Calculated properties

With r²SCAN, we obtain for Ni₄P metallic glass (remark: a learned potential made the glass) a density of 8.20 g/cm^3.

Calculations on a-Si-Ca-O (cation ratio Si:Ca = 85:15) with r2SCAN+rVV10 (remark: a learned potential made the glass) yield a density of 2.38 g/cm^3.

Calculations on amorphous Ti66Al23Hf11 oxide with r2SCAN+rVV10 (remark: a learned potential made the glass) yield a density of 4.497 g/cm^3, a Young's modulus of 136.800 GPa, an average cation coordination of 5.589, an average bond length d_avg of 1.941 Å and an energy of formation ΔEf of -3.324 eV atom⁻¹.

Calculations on a-Si₃₄.₃Al₄.₂Ba₃.₃O₁₈N₄₀.₁ with r2SCAN+rVV10 (remark: a learned potential made the glass) yield a density of 3.24 g/cm^3.

Calculations on amorphous tantalum yttrium zirconium oxide (Ta₀.₅₄Y₀.₂₉Zr₀.₁₇O₂.₁₂₅) with r2SCAN+rVV10 (remark: a learned potential made the glass) yield a density of 7.04 g/cm^3.

Calculations on amorphous titanium lutetium zirconium oxide (Ti₀.₄₈Lu₀.₄Zr₀.₁₂O₁.₈) with r2SCAN+rVV10 (remark: a learned potential made the glass) yield a density of 6.42 g/cm^3.

Calculations on amorphous Ge23Sb23Se29Te25 with r2SCAN+rVV10 (remark: a learned potential made the glass) yield a density of 5.31 g/cm^3.

Calculations on a-Ta₁₄.₂Si₁₂.₄Y₈.₉O₄₅.₈N₁₈.₇ with a learned potential yield a density of 5.721 g/cm^3, a number density (ρN) of 73.191 atoms/nm³ and a mean coordination of the cations of 5.246.

Calculations on a-Si-Sc-O (cation ratio Si:Sc = 91:9) with a learned potential yield a density of 2.283 g/cm^3, a number density (ρN) of 66.728 atoms/nm³ and a mean coordination of the cations of 4.081.

Calculations on a-Si-P-O (cation ratio Si:P = 95:5) with r2SCAN+rVV10 (remark: a learned potential made the glass) yield a density of 2.238 g/cm^3, a Young's modulus of 61.748 GPa, an average cation coordination of 3.995, an average bond length d_avg of 1.619 Å and an energy of formation ΔEf of -2.909 eV atom⁻¹.

Calculations on Fe-B-Hf metallic glass (15 at.% B and 11 at.% Hf, balance Fe) with r²SCAN (remark: a learned potential made the glass) yield a density of 8.73 g/cm^3.

Calculations on a-Ge-Se-As (35 at.% Se and 21 at.% As, balance Ge) with r2SCAN+rVV10 (remark: a learned potential made the glass) yield a density of 4.81 g/cm^3.

Calculations on a-Si₂₃.₅Mg₂₀.₈O₃₁.₈N₂₄ with r2SCAN+rVV10 (remark: a learned potential made the glass) yield a density of 2.87 g/cm^3.

With r2SCAN+rVV10, we obtain for amorphous Ta54Zr46 oxide (remark: a learned potential made the glass) a density of 6.992 g/cm^3, a Young's modulus of 116.791 GPa, an average cation coordination of 6.166, an average bond length d_avg of 2.052 Å and an energy of formation ΔEf of -3.300 eV atom⁻¹.

With r2SCAN+rVV10, we obtain for amorphous Hf70Zn30 oxide (remark: a learned potential made the glass) a density of 8.69 g/cm^3.

With r2SCAN+rVV10, we obtain for amorphous zinc germanium gallium oxide (Zn₀.₄₈Ge₀.₃Ga₀.₂₂O₁.₄₁) (remark: a learned potential made the glass) a density of 5.03 g/cm^3.

With r2SCAN+rVV10, we obtain for amorphous lanthanum hafnium oxide (La₀.₅₃Hf₀.₄₇O₁.₇₃₅) (remark: a learned potential made the glass) a density of 7.44 g/cm^3.

Calculations on amorphous lanthanum aluminum strontium oxide (La₀.₅₃Al₀.₂₉Sr₀.₁₈O₁.₄₁) with r2SCAN+rVV10 (remark: a learned potential made the glass) yield a density of 5.22 g/cm^3.

Calculations on a-Se-Sb-Ge (27 at.% Sb and 5 at.% Ge, balance Se) with r2SCAN+rVV10 (remark: a learned potential made the glass) yield a density of 4.95 g/cm^3.

Calculations on a-Se-Ge-Sb (25 at.% Ge and 20 at.% Sb, balance Se) with r2SCAN+rVV10 (remark: a learned potential made the glass) yield a density of 4.86 g/cm^3.

Calculations on amorphous silicon aluminum phosphorus oxide (Si₀.₅₉Al₀.₃₆P₀.₀₅O₁.₈₄₅) with r2SCAN+rVV10 (remark: a learned potential made the glass) yield a density of 2.430 g/cm^3, a Young's modulus of 75.054 GPa, an average cation coordination of 4.058, an average bond length d_avg of 1.673 Å and an energy of formation ΔEf of -2.973 eV atom⁻¹.

Calculations on a-Te-Sb-Ge (24 at.% Sb and 14 at.% Ge, balance Te) with r2SCAN+rVV10 (remark: a learned potential made the glass) yield a density of 5.72 g/cm^3.

Calculations on a-Te-S-Ge (33 at.% S and 32 at.% Ge, balance Te) with r2SCAN+rVV10 (remark: a learned potential made the glass) yield a density of 4.29 g/cm^3.

With r²SCAN, we obtain for amorphous Fe73Si14Zr13 (remark: a learned potential made the glass) a density of 7.068 g/cm^3, a CN_avg of 12.495, an average bond length d_avg of 2.664 Å and an energy of formation ΔEf of -0.074 eV atom⁻¹.